LDA gives RbKPdBr4 (Pmmm) (remark: doubtful: it includes the strain energy of another functional's geometry) a ΔHf of -1.39 eV per atom. PET-MAD-S 1.6+D3(BJ) (machine-learned potential) gives RbCa₂Cl₅ (Immm, no. 71) a ΔHf of -2.71 eV per atom. SevenNet-l3i5 (machine-learned potential) gives MoPd2 (Cmcm) a ΔHf of -0.17 eV per atom. MACE-MPA-0 (machine-learned potential) predicts that Er3InN (Pm-3m) has a ΔHf of -1.04 eV per atom. r2SCAN-L predicts that BaMgPd₂Zn₂ (P-3m1, no. 164) has a ΔHf of -0.53 eV per atom. optB88-vdW gives Sr₂CdO₃ (P-3m1, no. 164) a ΔHf of -2.61 eV per atom. vdW-DF-cx gives Hg₃SeTe₂ (P3m1, no. 156) a ΔHf of -0.16 eV per atom. BLYP predicts that LiTiNO (Pmmn, no. 59) has a ΔHf of -2.27 eV per atom. SevenNet-l3i5+D3(BJ) (machine-learned potential) gives YInSb₂S₈ (C2/m, no. 12) (remark: doubtful: it relaxed to a cell whose proportions differ from the given one's by over 8%) a ΔHf of -0.67 eV per atom. PBEsol gives Cd₂Mg₃ZnS₂Se₄ (P1, no. 1) a ΔHf of -0.95 eV per atom. AM05 gives SrMnGe (P4/nmm, no. 129) (remark: doubtful: it includes the strain energy of another functional's geometry) a ΔHf of -0.27 eV per atom. SevenNet-l3i5 (machine-learned potential) gives Nb₂TiMo₄ (R3m, no. 160) a ΔHf of -0.12 eV per atom. PBEsol predicts that LaPtGe₃ (I4mm, no. 107) has a ΔHf of -0.81 eV per atom. HSE06 gives K₂HgF₅ (P4/mmm, no. 123) a ΔHf of -1.91 eV per atom. GAM predicts that Li₂GeSe₂Te (Imm2, no. 44) has a ΔHf of -0.60 eV per atom. PBEsol gives Ir3PtGa4 (P4/mmm) a ΔHf of -0.43 eV per atom. mBEEF gives β-tungsten monoboride (Cmcm, no. 63) a ΔHf of -0.28 eV per atom. When WB (I41/amd) is measured, the formation enthalpy is -17 kcal/mol (298 K). r2SCAN+SOC predicts that Ta₃Ti₃N₄ (P4mm, no. 99) has a ΔHf of -1.22 eV per atom. r2SCAN+rVV10 predicts that InAl₃AsSb₃ (R3m, no. 160) has a ΔHf of -0.28 eV per atom. RPA@r2SCAN gives TiIr (P4/mmm) a ΔHf of -0.88 eV per atom. r2SCAN gives K2CdCl2Br2 (I4/mmm) a ΔHf of -1.79 eV per atom. vdW-DF-C09 predicts that Pt₃Ni₂Cd (P4/mmm, no. 123) (remark: doubtful: it includes the strain energy of another functional's geometry) has a ΔHf of -0.15 eV per atom. PET-OMat-S (machine-learned potential) predicts that HfTiSn (I4mm, no. 107) has a ΔHf of -0.30 eV per atom. HSE06 predicts that NbPtGe (P6₃mc, no. 186) has a ΔHf of -0.59 eV per atom. r2SCAN+D3(BJ) predicts that Mg2AuGaSe4 (I-42m) has a ΔHf of -0.90 eV per atom. r2SCAN gives Sn4Se5S3 (Cm) a ΔHf of -0.45 eV per atom. HSE06 gives NiSiP (F-43m, no. 216) (remark: doubtful: it includes the strain energy of another functional's geometry) a ΔHf of -0.12 eV per atom. r2SCAN gives Zr₂N₂O (C2/m, no. 12) (remark: doubtful: two programs disagree under PBEsol) a ΔHf of -2.33 eV per atom. PBEsol predicts that HgSb₂Se₂Cl₂ (C2/m, no. 12) has a ΔHf of -0.44 eV per atom. BEEF-vdW predicts that MoIrAl (Imma, no. 74) has a ΔHf of -0.36 eV per atom. HSE06 predicts that LiAuTe (P6₃mc, no. 186) has a ΔHf of -0.60 eV per atom. HSE06 predicts that Ga2AlBP4 (R3m) (remark: doubtful: it includes the strain energy of another functional's geometry) has a ΔHf of -0.36 eV per atom.